Computed values

r2SCAN molecular dynamics gives the recoil ejection of SiCl from the surface of clean Si(100)-p(2×2) buckled-dimer surface after addition of 3.4 HCl per nm² (kick along the outward normal to the group SiCl as a whole, which has 3 Si-Si bonds to the surface and whose Si lies 1.95 Å below the highest atom, 1.18 nm² cell at 0 K, one trajectory after a recoil of 10.13 eV) a z(9.46 fs) − z(0) for SiCl of 0.52 Å, a z(19.58 fs) − z(0) for SiCl of 1.02 Å, a z(32.64 fs) − z(0) for SiCl of 1.55 Å, a z(47.73 fs) − z(0) for SiCl of 2.05 Å, a z(65.33 fs) − z(0) for SiCl of 2.55 Å and a z(85.13 fs) − z(0) for SiCl of 3.01 Å.